Computed values

Calculations on the point defect Mo_{Ti} in Ir3Ti [No. 194] (1 in 6) with r²SCAN yield a lattice parameter a of 5.479 Å, a c lattice constant of 4.406 Å, an avg. dopant–NN distance (12 neighbors) of 2.724 Å and a relative change in volume per atom of -0.062 %.
With r²SCAN, we obtain for the point defect Zn_{Zr} in scheelite zirconium germanate (1 in 8) a lattice parameter a of 4.865 Å, a c lattice constant of 10.66 Å, an avg. dopant–NN distance (8 neighbors) of 2.256 Å and a relative change in volume per atom of 0.271 %.
With r²SCAN, we obtain for the point defect Si_{Ga} (site 3 of 6) in Ga6P5Sb [No. 156] (1 in 18) a lattice parameter a of 3.929 Å, a c lattice constant of 19.29 Å, an avg. dopant–NN distance (4 neighbors) of 2.300 Å and a relative change in volume per atom of -0.332 %.
Calculations on the point defect Sb_{Ru} in BaO6Ru2Sr [No. 121] (1 in 6) with r²SCAN yield a lattice parameter a of 5.620 Å, a c lattice constant of 8.057 Å, an avg. dopant–NN distance (6 neighbors) of 1.985 Å and a relative change in volume per atom of 1.197 %.
Calculations on InPd2SiSr [No. 129] with r²SCAN yield a lattice parameter a of 4.395 Å, a c lattice constant of 10.68 Å, a mass density of 7.137 g/cc, an average nearest-neighbor distance of 2.681 Å and a minimum interatomic distance of 2.404 Å.
Calculations on BeCd2SeTe2 [No. 44] with r²SCAN yield a lattice parameter a of 4.241 Å, a unit-cell parameter b of 4.298 Å and a c lattice constant of 18.80 Å.
With r²SCAN, we obtain for the point defect Al_{Cd} in CdK2Sn [No. 63] (1 in 8) a lattice parameter a of 10.88 Å, a unit-cell parameter b of 8.686 Å, a c lattice constant of 6.328 Å, an avg. dopant–NN distance (2 neighbors) of 2.644 Å and a relative change in volume per atom of -1.332 %.
With r²SCAN, we obtain for C5HfTa2V2 [No. 160] a lattice parameter a of 3.112 Å and a c lattice constant of 37.61 Å.
Calculations on Co2Ni5Pd [No. 160] with r²SCAN yield a lattice parameter a of 2.526 Å and a c lattice constant of 48.84 Å.
Calculations on Rh5Ru7 [No. 187] with GGA-PBEsol yield a lattice parameter a of 2.693 Å and a c lattice constant of 25.61 Å.
With r²SCAN, we obtain for the point defect Br_{Se} in SSc2Se [No. 194] (1 in 8) a lattice parameter a of 3.729 Å, a c lattice constant of 12.63 Å, an avg. dopant–NN distance (6 neighbors) of 2.910 Å and a relative change in volume per atom of 0.554 %.
With r²SCAN, we obtain for Al7As5Sb2 [No. 44] a lattice parameter a of 4.117 Å, a unit-cell parameter b of 28.90 Å and a c lattice constant of 5.799 Å.
Calculations on HgAsP [R3m] with GGA-PBEsol yield a lattice parameter a of 3.392 Å and a c lattice constant of 21.77 Å.
Calculations on the point defect Hf_{Ca} in Ca2Sr5 [No. 12] (1 in 8) with r²SCAN yield a lattice parameter a of 13.13 Å, a unit-cell parameter b of 5.840 Å, a c lattice constant of 9.394 Å, an avg. dopant–NN distance (12 neighbors) of 3.997 Å and a relative change in volume per atom of -3.283 %.
With r²SCAN, we obtain for Al3Sc12Ti [No. 123] a lattice parameter a of 4.427 Å and a c lattice constant of 17.93 Å.
Calculations on Ti substituting for Ga in ZnGaNO [Pca21] (1 in 8) with r²SCAN yield a lattice parameter a of 5.588 Å, a unit-cell parameter b of 6.448 Å, a c lattice constant of 5.226 Å, an avg. dopant–NN distance (4 neighbors) of 1.910 Å and a relative change in volume per atom of 1.472 %.
With r²SCAN, we obtain for the point defect Tl_{In} in BiIn2Ti5 [No. 139] (1 in 8) a lattice parameter a of 4.215 Å, a c lattice constant of 16.93 Å, an avg. dopant–NN distance (12 neighbors) of 3.012 Å and a relative change in volume per atom of 0.196 %.
Calculations on lithium chloride (LiCl) [No. 216] with r²SCAN yield a lattice parameter a of 5.467 Å.
Calculations on the point defect As_{P} (3-fold site) in Ni12P7Yb2 [No. 174] (1 in 14) with r²SCAN yield a lattice parameter a of 9.027 Å, a c lattice constant of 3.623 Å, an avg. dopant–NN distance (3 neighbors) of 2.234 Å and a relative change in volume per atom of 0.779 %.
Calculations on tungsten tetraboride (WB4) [No. 194] with r²SCAN yield a lattice parameter a of 2.950 Å, a c lattice constant of 10.95 Å, a mass density of 9.133 g/cc, an average nearest-neighbor distance of 1.823 Å and a minimum interatomic distance of 1.720 Å.
With r²SCAN, we obtain for AlFe19Si12 [No. 38] a lattice parameter a of 9.301 Å, a unit-cell parameter b of 11.71 Å and a c lattice constant of 6.681 Å.
With r²SCAN, we obtain for NbV4Zr [No. 216] a lattice parameter a of 7.230 Å.
With r²SCAN+D3(BJ), we obtain for Pt2S8Se2Sn3 [No. 156] a lattice parameter a of 3.643 Å and a c lattice constant of 28.49 Å.
Calculations on the point defect Al_{In} (site 3 of 3) in In6Ni [No. 123] (1 in 24) with r²SCAN (remark: doubtful: the cells may differ in a second way, such as a distortion that only some of them made, so their differences needn't come from the stated change) yield a lattice parameter a of 4.413 Å, a c lattice constant of 8.344 Å and a relative change in volume per atom of -0.591 %.